Within LAK on r²SCAN geometries, a Ga atom (bonded to 4 O; 3.98 Å from the defect) at an O vacancy holding two H (charge +2; as one H on metal and a hydroxyl; the missing O was bonded to 2 In and 1 Ga; nearest metals Ga at 1.7 Å, In at 2.1 Å, Zn at 3.2 Å, In at 3.3 Å and Zn at 3.4 Å) in amorphous In-Ga-Zn oxide (In:Ga:Zn = 5:1:6) (remark: such values missed their lab check; a learned potential made the glass) is found to have a gallium-71 quadrupolar coupling C_Q of -12.8 MHz.
Sr at the Ga position (Sr_Ga) in wurtzite gallium nitride (P63mc) (total magnetic moment 1 μB for q = 0 and 0 μB for q = -1) was studied in HSE06 (remark: such energies were too low in their lab check), where its vertical emission energy for radiative electron capture at charge state 0 equals 1.80 eV, its vertical excitation energy from the defect level to the CBM, initial charge state -1 equals 3.00 eV, its vertical photoluminescence energy for hole capture at charge -1 equals 0.21 eV and its vertical optical ionization energy, hole to the valence band, initial charge state 0 equals 1.42 eV.
Within HSE06 (relaxed in HSE06), the O-site N dopant in amorphous InGaZnO (In/Ga/Zn = 3/2/1) (O site, first shell in the undefected cell: 2 Ga at 1.88, 1.89 Å + 2 In at 2.25, 2.29 Å) (remark: a learned potential made the glass; not checked against measurements, and a related check on crystals missed; the RPA puts such levels lower in energy; one site in one model) is found to have a (+1/-1) defect level below the bottom of the conduction band of 0.85 eV.
The reaction Ta(NtBu)(NMe2)3 → Ta(NtBu)(NMe2)2* + NMe2* (Ta(NtBu)(NMe2)3 = (tert-butylimido)tris(dimethylamido)tantalum) at a full inhibitor layer of aniline (bound by aniline → C6H6N* + ½ H2; 2.0 per nm²), less one molecule per cell, on bare tungsten(110) (1.48 nm² surface unit cell) was studied in optB88-vdW//r²SCAN+rVV10 (remark: not checked against measurements; an unconfirmed saddle), where its transition-state energy referenced to the reactants at infinite separation equals -1.94 eV, its reaction barrier from the adsorbed state equals 0.20 eV and its inhibitor-induced shift in transition-state energy (inhibited minus uninhibited surface, each at its best site) equals 1.77 eV.
the reaction MoH2Cp2(g) + 2 SiH3N(CH3)2(g) → MoSi2(s) + 2 CH3NCH2(g) + 5 C2H2(g) + 5 H2(g) was studied in ωB97M-V with measured sublimation enthalpies and rev-vdW-DF2's formation energy of the solid (remark: this method missed its lab check), where its ΔH_rxn(298 K) equals 10.27 eV.
Within HSE06, an In vacancy with added 2 H near the interface of amorphous Al2O3 on amorphous In3GaZn2O8 (2.3 Å into the amorphous In3GaZn2O8 from interface 1) (remark: one site in one model; the defect moves or rebonds away from this site; not checked against measurements) is found to have a passivation reaction energy referenced to H2 molecules, with the Fermi level at mid-gap of amorphous In3GaZn2O8 (negative = exothermic) of -4.88 eV.
Hg at the Zr position (Hg_Zr) in monoclinic zirconia (P21/c) (total magnetic moment 1 μB for q = -3 and 0 μB for q = -4) was studied in DD-r²SCAN + one-dimensional multiphonon theory with HSE06 coupling (remark: one charge is never the lowest (negative U); it has rearranged away from the named sites; other routes probably dominate; the repulsion is overstated; such values missed their lab check badly, and real capture can be far faster), where its direct MPE electron capture cross section at 300 K (initial charge -3) equals 3.7e-22 cm².
an isolated pair of neutral K and Y atoms (lowest electronic state found, classical scattering by the repulsive part of the potential, Y striking K at rest, by laboratory energy) was studied in scalar-relativistic r²SCAN (remark: not checked against measurements), where its nuclear stopping cross section at 327 eV equals 612 eV Å², its nuclear stopping cross section at 982 eV equals 1070 eV Å², its nuclear stopping cross section at 3274 eV equals 1740 eV Å² and its nuclear stopping cross section at 9822 eV equals 2500 eV Å².